PET-OMat-S (machine-learned potential) run on La2ThIr3Cd3 [Amm2, No. 38] finished: speed of sound (shear waves, polycrystal) = 1.633 km/s, θ_D from elastic constants = 191.7 K
PBEsol run on Pb2ZrNbO6 [Fm-3m, No. 225] finished: speed of sound (shear waves, polycrystal) = 2.559 km/s, θ_D from elastic constants = 356.1 K
PBE run on InGaS3 [R3c, No. 161] finished: speed of sound (shear waves, polycrystal) = 1.959 km/s, θ_D from elastic constants = 239.6 K
SevenNet-l3i5 (machine-learned potential) run on Cd4SnSiO8 [F-43m, No. 216] finished: speed of sound (shear waves, polycrystal) = 2.252 km/s, θ_D from elastic constants = 318.8 K
PET-MAD-S 1.6 (machine-learned potential) run on In2AlGaS6 [R3, No. 146] finished: speed of sound (shear waves, polycrystal) = 2.556 km/s, θ_D from elastic constants = 316.0 K
SevenNet-l3i5 (machine-learned potential) run on AlIn3O6 [R3, No. 146] finished: speed of sound (shear waves, polycrystal) = 3.319 km/s, θ_D from elastic constants = 483.4 K
MACE-MPA-0+D3(BJ) (machine-learned potential) run on Ti4Co4Sb3As [P-43m] finished: speed of sound (shear waves, polycrystal) = 3.329 km/s, θ_D from elastic constants = 440.1 K
PBEsol run on Ga2Al2GeO8 [C2/m, No. 12] finished: speed of sound (shear waves, polycrystal) = 4.298 km/s, θ_D from elastic constants = 654.2 K
PET-MAD-S 1.6 (machine-learned potential) run on Al6P2As3Sb [Cm, No. 8] finished: speed of sound (shear waves, polycrystal) = 3.400 km/s, θ_D from elastic constants = 394.6 K
PBEsol run on L12 CuPt3 [Pm-3m] finished: speed of sound (shear waves, polycrystal) = 2.097 km/s, θ_D from elastic constants = 290.2 K
MACE-MPA-0 (machine-learned potential) run on BaZrAl4Si3Ge [Pm, No. 6] finished: speed of sound (shear waves, polycrystal) = 2.938 km/s, θ_D from elastic constants = 352.8 K
MACE-MPA-0 (machine-learned potential) run on VRuCoNiSi8 [Cm, No. 8] finished: speed of sound (shear waves, polycrystal) = 3.097 km/s, θ_D from elastic constants = 429.8 K
SevenNet-0 (machine-learned potential) run on Nb4P4Se3S [C2] finished: speed of sound (shear waves, polycrystal) = 2.572 km/s, θ_D from elastic constants = 329.1 K
EAM (force field) run on Pt5Au3 [I4/mmm, No. 139] finished: speed of sound (shear waves, polycrystal) = 1.545 km/s, θ_D from elastic constants = 202.7 K
PET-MAD-S 1.6 (machine-learned potential) run on Cd4Hg2SeSTe4 [C2, No. 5] finished: speed of sound (shear waves, polycrystal) = 1.440 km/s, θ_D from elastic constants = 151.1 K
MACE-MPA-0 (machine-learned potential) run on AlGaSb2 [Pmn21] finished: speed of sound (shear waves, polycrystal) = 2.327 km/s, θ_D from elastic constants = 249.1 K
MACE-MPA-0 (machine-learned potential) run on LaYTaNbO8 [P2, No. 3] finished: speed of sound (shear waves, polycrystal) = 2.997 km/s, θ_D from elastic constants = 420.3 K
MACE-MPA-0 (machine-learned potential) run on In2Al2As3Sb [Amm2, No. 38] finished: speed of sound (shear waves, polycrystal) = 2.279 km/s, θ_D from elastic constants = 250.5 K
MACE-MPA-0 (machine-learned potential) run on Zn2CdSSe2 [P1] finished: speed of sound (shear waves, polycrystal) = 2.103 km/s, θ_D from elastic constants = 241.4 K
Stillinger-Weber (force field) run on Cd3TeSSe [Cm] finished: speed of sound (shear waves, polycrystal) = 2.259 km/s, θ_D from elastic constants = 244.5 K
MACE-MPA-0 (machine-learned potential) run on PtRhCo4Ni2Al8 [I4/mmm, No. 139] finished: speed of sound (shear waves, polycrystal) = 3.447 km/s, θ_D from elastic constants = 496.8 K
SevenNet-l3i5 (machine-learned potential) run on TiGeSi2N4O2 [P1, No. 1] finished: speed of sound (shear waves, polycrystal) = 4.165 km/s, θ_D from elastic constants = 574.8 K
PET-OMAD-S (machine-learned potential) run on LaSn2Pb [P4/mmm] finished: speed of sound (shear waves, polycrystal) = 1.309 km/s, θ_D from elastic constants = 145.4 K
MACE-MPA-0+D3(BJ) (machine-learned potential) run on Na2Sb2TeSe3 [Pm, No. 6] finished: speed of sound (shear waves, polycrystal) = 1.968 km/s, θ_D from elastic constants = 219.1 K